DFT results

Q: What does r2SCAN meta-GGA give for cubic NbFe4Ir (space group F-43m)?
A: The density of states at the Fermi energy including spin-orbit interaction is 0.98 per eV per atom and the E_coh (SOC) is 5.33 eV per atom.

Q: What does r2SCAN meta-GGA give for CsAuTl (space group P21/c)?
A: The density of states at the Fermi energy including spin-orbit interaction is 0.46 per eV per atom.

Q: What does r2SCAN+U+rVV10 give for monoclinic CsHgFe2Cl8 (space group C2)?
A: The density of states at the Fermi energy including spin-orbit interaction is 0.47 per eV per atom.

Task: estimate the r2SCAN meta-GGA result for Sr3Ag2Sn3 (space group Cmcm).
Answer: density of states at the Fermi energy including spin-orbit interaction 0.44 per eV per atom

Q: What does r2SCAN+rVV10 give for Ag3Sb4Te8 (space group C2/m)?
A: The density of states at the Fermi energy including spin-orbit interaction is 0.46 per eV per atom.

Task: estimate the r2SCAN+rVV10 result for orthorhombic RbU2Se5 (space group Immm).
Answer: density of states at the Fermi energy including spin-orbit interaction 0.28 per eV per atom

Q: What does r2SCAN meta-GGA give for tetragonal RuRh2Pt9 (space group P4/mmm)?
A: The density of states at the Fermi energy including spin-orbit interaction is 1.47 per eV per atom and the E_coh (SOC) is 5.25 eV per atom.

Task: estimate the r2SCAN meta-GGA result for tetragonal Ag5Sb4 (space group I4/mmm).
Answer: density of states at the Fermi energy including spin-orbit interaction 0.31 per eV per atom

Q: What does r2SCAN meta-GGA give for orthorhombic YAl2Sn2 (space group Cmcm)?
A: The density of states at the Fermi energy including spin-orbit interaction is 0.42 per eV per atom.

Task: estimate the r2SCAN meta-GGA result for orthorhombic MgIr2Ge (space group Cmcm).
Answer: density of states at the Fermi energy including spin-orbit interaction 0.62 per eV per atom

Task: estimate the r2SCAN meta-GGA result for tetragonal LaPt3Sn (space group P4mm).
Answer: density of states at the Fermi energy including spin-orbit interaction 0.38 per eV per atom

Q: What does r2SCAN meta-GGA give for Sn3As2P (space group I4/mmm)?
A: The density of states at the Fermi energy including spin-orbit interaction is 0.32 per eV per atom.